r²SCAN predicts that an O atom (bonded to 3 Ga; 3.29 Å from the defect) at interstitial H (charge +1; as a hydroxyl; nearest metals Ga at 2.5 Å, Ga at 2.6 Å, Ga at 2.6 Å, Ga at 3.2 Å and Ga at 3.3 Å) in amorphous Ga2O3 (remark: not checked against measurements; a learned potential made the glass; without the cell's charged background, about 0.2 eV higher per unit of positive charge; with the core hole its sign may differ) has an O 1s BE shift (initial state only) vs. mean O BE of the defect-free film of -0.08 eV and an initial-state O 1s core-level binding energy shift relative to the same atom in the defect-free structure of 0.03 eV.

HSE06 ΔSCF on r2SCAN+rVV10 geometries gives a Hf atom (bonded to 4 I, and to O of the surface) of intact adsorbed HfI4 on OH/H-terminated Si(100)-(2×1) (one of each per dimer, all OH on the same side of the dimer row) (coverage 0.85 per nm²) (remark: not checked against measurements; less sure, as electrons probably drifted into a level that the hole pulls down; less sure for a transition metal in a compound) a ΔEB(Hf 4f7/2) relative to Hf bound to 4 I in HfI4(g) of -1.71 eV.

r²SCAN predicts that C trapped at a vacancy of Ta in TaN [P-6m2] (remark: not checked against measurements) has a base-10 logarithm of the number of vacancies per host atom needed to bind half of the carbon atoms at 100 °C of -39.8, a base-10 logarithm of the number of vacancies per host atom needed to bind half of the carbon atoms at 400 °C of -22.0 and a base-10 logarithm of the number of vacancies per host atom needed to bind half of the carbon atoms at 800 °C of -13.8.

harmonic transition-state theory on rev-vdW-DF2 gives the MoO(OH)I2* fragmentation step giving MoOI2* + OH* on an Mo(111) slab (remark: this method missed its lab check on barriers; a bond is so stretched that an adsorbate may be little more than its pieces; the barrier may be far too high, as the path may not begin at the reactant's lowest pose; only an estimate, as no saddle converged) a log10 kb (s⁻¹ per site, unit coverages) at 300 °C of 4.7.

r2SCAN+rVV10 predicts that the reaction OH* + EtOH → OEt* + H2O (EtOH = ethanol) on a-HfO2 with a surface OH coverage of 6.7 per nm² (1.19 nm² cell) (remark: one patch of a glass that a learned potential made) has an interatomic distance across the newly formed Hf–O bond in the relaxed product of 2.01 Å.

transition-state theory on rev-vdW-DF2//r2SCAN+rVV10 gives the reaction O-H* + HfCp2Cl2 → O-Hf(C5H5)2Cl* + HCl (HfCp2Cl2 = dichlorobis(cyclopentadienyl)hafnium) on a-TiO2 with a surface OH coverage of 4.1 per nm² (1.46 nm² cell, gas at 10 Pa) (remark: this method missed its lab check on sticking probabilities; a lower path may exist; one patch of a glass that a learned potential made; the saddle covers only part of the step) an Arrhenius activation energy of the reaction from the adsorbed state at 250 °C of 0.61 eV, a log10 k_fwd (k_fwd in s⁻¹, adsorbed reactant) at 250 °C of 6.7, a log10(k_rev/s⁻¹) at 250 °C of 7.7 and a log10 of the reaction probability at 250 °C of -2.1.

r2SCAN on r2SCAN+rVV10 geometries gives substitutional Sm_Hf defect at the (010) 180° domain wall of Pca2_1 Hf0.5Zr0.5O2 (with the tetragonal pattern reversed and the polar layers in register, which is locally Pbca, cations ordered in planes that alternate along c, charge -1, defect at (0, 0, 0) of the non-polar parent's cell, one defect per 53 Å² of wall) (remark: not checked against measurements; uncorrected for its images' field, which can attract the wall) a binding energy of the defect to the domain wall, positive for attraction of 0.059 eV and an absolute difference in defect energy between the two domains of 0.000 eV.

r2SCAN + Landauer transport predicts that the Σ39 (752)[-111] symmetric tilt grain boundary in CsCl-type RuAl (remark: this method missed its lab check on pure metals' clean boundaries) has an area-normalized resistance of 0.989 fΩ m², an average reflection probability R of 57.5 % and a Landauer conductance per unit area of 0.5810 ×10¹⁵ S/m².

r2SCAN+rVV10 predicts that the reaction SiCl3CH3(g) → SiCl2CH3* + Cl* (dissociative adsorption) at two neighbouring top atoms (bare Si and bare Si) on 4H-SiC(0001), otherwise H-terminated (0.98 nm² cell) (remark: a structure isn't fully relaxed) has a zero-point vibrational energy (ZPVE) correction to the barrier height, measured from the adsorbed state of 0.00 eV.

r2SCAN+rVV10//rev-vdW-DF2 predicts that cyclo[CH2CH2CH2CHCH2CH2CHCH](ads) on Ir(211) (remark: the same calculation in rev-vdW-DF2 missed its lab check) has an E_f (vs. CH4(g), H2(g)) of 5.34 eV.

r²SCAN gives crystalline InGaZnO4 (R3m) at a substitutional Zr doping level of 1.4×10²¹/cm³ (Zn-site fraction 11.1%) (crystal with Ga and Zn in separate layers, periodic array of neutral dopants, at the undoped r2SCAN lattice, site symmetry m) (remark: not checked against measurements; the cell's shape limits the site symmetry) a ⟨dNN⟩ around Zr of 1.989 Å, a shortest nearest-neighbour bond length at the zirconium atom of 1.986 Å, a largest distance from Zr to a nearest neighbor of 1.991 Å, a Zr off-centering distance of 0.03 Å and an average first-nearest-neighbor (1NN) distance at the host site prior to substitution of 1.987 Å.

r2SCAN+rVV10 predicts that the reaction B-O + H2 → B-H + H-O of one molecule with one B-O bond in borophosphosilicate glass with a 3:2:14 molar ratio of boron to phosphorus to silicon (model composition Si28B6P4O75) (at one 1.35 Å bond picked as typical, with the attacked B bonded to 3 O, and the leaving O to 1 B and 1 Si at an angle of 149° to the bond, in the product) (remark: the glass is a bond-switching model; the attacked bond doesn't fully break) has a leaving-group distance d(B–O_lg) at the attacked B of 1.62 Å, a B···H separation of the attacked centre and the guest molecule's attacking atom of 1.22 Å, an attacking hydrogen–transferred hydrogen separation of 3.00 Å and a leaving O–transferred H separation of 1.01 Å.

ωB97M-V//ωB97X-D3(BJ) predicts that the gas-phase dissociation tBu-amd → (CH3)2CNC(CH3)NC(CH3)3 + CH3 (parent molecule: the neutral radical of the N,N'-di-tert-butylacetamidinato ligand) (remark: not checked against measurements) has an energy required to break the bond at T = 0 K of 0.71 eV.

HSE06 gives Be on B's site in free-standing monolayer h-BN (remark: such sites, shapes and spins missed their lab check) a total spin magnetization for charge state -1 of 0.0 μB, a distance from Be to the nearest N atom, charge state q = -1 of 1.55 Å and a net atomic charge of Be from Bader analysis, charge state -1 of 1.70 e.

r2SCAN+rVV10 on rev-vdW-DF2 geometries predicts that an ordered monolayer of the silanetriol C7H10O3Si (O-H* + R-Si(OH)3 → O-Si(OH)2R* + H2O, R = benzyl) on (101)-oriented α-cristobalite SiO2 with 4.9 × 10¹⁴ single ≡Si-OH groups per cm² (remark: not checked against measurements; the silanes aren't cross-linked; a small difference, which magnifies errors) has a differential reaction energy per molecule from 2.45 to 4.90 molecules/nm² (negative = favorable) of -0.8 eV.

RPBE on r2SCAN+rVV10 geometries gives one Pd atom on free-standing monolayer 1H-WSe2 with a vacancy of one W and three of its Se neighbours (cut from the upper face) (remark: not checked against measurements; leaving the opening costs more) an energy barrier for penetration through the sheet from above, measured from the landing site of 0.60 eV and a permeation barrier across the sheet, referenced to the lowest-energy site of 0.76 eV.